Computed values

PET-OMat-S+D3(BJ) (machine-learned potential) gives C8H10 (Pbca) (-4.5% biaxial strain in (100), no Poisson relaxation) (remark: without LO-TO splitting) a highest-frequency Γ mode without LO–TO splitting of 3361 cm-1.